the reaction Si2H6* → SiH3SiH2* + H* on Mo(110) precovered with 8.0 O per nm², 1.12 nm² cell | RPBE//rev-vdW-DF2 (remark: not checked against measurements; the layer rearranges into a higher form than its reference, and a lower one may exist; an adsorbate has partly split; an adsorbed state may be short-lived; it may split as it lands) | ΔE_rxn (species adsorbed separately): -0.27 eV
the reaction Mo(N(CH3)2)2(NH2)* + H* → Mo(N(CH3)2)(NH2)* + HN(CH3)2* on Mo/N-terminated β-Mo2N(001) | rev-vdW-DF2 (remark: this method puts whole depositions too far uphill) | ΔE_rxn (species adsorbed separately): -0.05 eV
N₂H₄* dissociation to 2 NH₂* on W(110) | optB88-vdW//rev-vdW-DF2 (remark: not checked against measurements) | ΔE_rxn (species adsorbed separately): -2.80 eV
TiN (100), bare, reaction [C4H9S]* + WF6 → F* + [C4H9S]WF5 at a full inhibitor layer of butanethiol (bound by BuSH → C4H9S* + ½ H2; 5.6 per nm²), less one molecule per cell,, surface cell area 1.78 nm² | r2SCAN+rVV10 (remark: not checked against measurements; other bonds change too; the reference layer relaxed to a lower form) | ΔE_rxn (separated reactants → separated products): 0.45 eV
Cu₂O(100) with a bridging OH density of 5.6 nm⁻², as a model of the native oxide on Cu, reaction O-H* + MoCl5 → O-MoCl4* + HCl at a full inhibitor layer of ethanol (bound by EtOH + OH* → C2H5O* + H2O; 5.6 per nm²), less one molecule per cell,, surface cell area 1.43 nm² | r2SCAN+rVV10 (remark: not checked against measurements; the separated products may be too high) | ΔE_rxn (separated reactants → separated products): -1.24 eV
elementary step CoH(PF₂)(PF₃)* → Co(PF₂)(PF₃)* + H* at the Al/Co-terminated (110) surface of CoAl | rev-vdW-DF2 (remark: this method puts whole depositions too far uphill) | ΔE_rxn (species adsorbed separately): 0.00 eV
adsorbed-state dissociation Sc(CH₃NC(CH₃)NCH₂)* → Sc* + CH₃NC(CH₃)NCH₂* on Al₃Sc(111) terminated by both Al and Sc | optB88-vdW//rev-vdW-DF2 (remark: this method puts whole depositions too far uphill) | ΔE_rxn (species adsorbed separately): 0.84 eV
reaction cymene* + O* → cyclo[C(C(CH3)2)CHCHC(CH3)CHCH]* + OH* on Ru(10-11), cymene: p-cymene | r2SCAN+rVV10//rev-vdW-DF2 (remark: not checked against measurements) | ΔE_rxn (species adsorbed separately): -0.03 eV
iodine transfer from adsorbed SiI₂N(CH₃)₂ to the Si-terminated (101̄1) surface of hexagonal MoSi₂ to form adsorbed SiIN(CH₃)₂ | r2SCAN+rVV10//rev-vdW-DF2 (remark: not checked against measurements; the surface itself rearranges) | ΔE_rxn (species adsorbed separately): -1.05 eV
amorphous Ta2O5 with 4.7 OH per nm², reaction Hacac → acac* + H* (by O-H scission; Hacac = acetylacetone (enol)), 1.27 nm² cell | ωB97M-V//r2SCAN+rVV10 (remark: not checked against measurements; one patch of a glass that a learned potential made; the product is barely a minimum; the slab has a lower form) | reaction energy before product desorption, relative to the separated reactants: -1.17 eV
breakup of surface-bound CH₄ into surface-bound CH₃ and H fragments on (021)-oriented, Si-terminated C49 TiSi₂ (crystal axes chosen so that a < c < b) | r2SCAN+rVV10//rev-vdW-DF2 (remark: not checked against measurements) | ΔE_rxn (species adsorbed separately): -0.73 eV
OH-terminated amorphous SiO₂ (4.1 OH nm⁻²), reaction O-H* + Mo(NtBu)2(NMe2)2 → O-Mo(NtBu)2(NMe2)* + HNMe2 (Mo(NtBu)2(NMe2)2 = bis(tert-butylimido)bis(dimethylamido)molybdenum), surface cell area 1.45 nm² | optB88-vdW//r2SCAN+rVV10 (remark: not checked against measurements; one patch of a glass that a learned potential made; the slab has a lower form) | reaction energy before product desorption, relative to the separated reactants: -2.38 eV | ΔE_rxn (separated reactants → separated products): -1.65 eV | byproduct desorption energy, E_des: 0.73 eV
step in which adsorbed CHCHCHO and adsorbed O react to give adsorbed CHCHCO and adsorbed OH on Cu(111) | optB88-vdW//rev-vdW-DF2 (remark: not checked against measurements) | ΔE_rxn (species adsorbed separately): -0.02 eV
splitting of adsorbed H₂ into 2 hydrogen adatoms on the (111) surface of rhodium precovered with 2.5 ethylcyclopentadienyl ligands per square nanometer, supercell area of 1.57 nm² | r2SCAN+rVV10//rev-vdW-DF2 (remark: not checked against measurements; an adsorbed state may be short-lived; it may split as it lands; the slab's lower magnetic state isn't used) | ΔE_rxn (species adsorbed separately): -1.00 eV
Si₄₀O₄₀N₁₈C₁₀H₁₄ model of amorphous SiOCN with 11 at.% hydrogen, reaction Si-O + NH3 → Si-NH2 + H-O of one molecule with one Si-O bond, one typical bond, r = 1.62 Å, θ(Si–O–Si) = 120°, nearest neighbors of attacked Si: 3 O and 1 N, of leaving O: 2 Si | rev-vdW-DF2 on r2SCAN+rVV10 geometries (remark: the same calculation in r2SCAN+rVV10 missed its lab check on reaction energies; the glass is a bond-switching model; the attacked bond doesn't fully break) | energy change on reaction, starting from the free gas and the gas-free glass (negative when favoured): 1.58 eV
clean Si(001)-2x1, reaction GeCl2(g) → GeCl2* (addition to dangling bonds; the Ge atom bridges the two sites) at neighbouring atoms of two dimers in one row (bare Ge and bare Ge), 2.36 nm² supercell | RPBE//r2SCAN+rVV10 (remark: not checked against measurements; a state with two lone dangling bonds may have a lower, spin-polarized form) | reaction energy ΔE, separated reactants → product: -0.46 eV